Crystal; Space group; System; Method; Remark; Result
CuAl; Pmmm; on the lattice of PtAl; rVV10+SOC; doubtful; average vF 8.980 10⁵ m/s
Er2BiTe; R-3m; at 1.5 GPa; DFT-PBEsol; -; "average vF 0.355 10⁵ m/s; spin polarisation in the vicinity of the Fermi level -96.89 %; largest local magnetic moment (spin contribution) 2.482 Bohr magnetons"
LuIn2Al; P4/mmm; -; optB88-vdW; doubtful; average vF 7.172 10⁵ m/s
Zn3Cd; R-3m; on the lattice of Zn3In; DFT-r2SCAN; doubtful; average vF 11.57 10⁵ m/s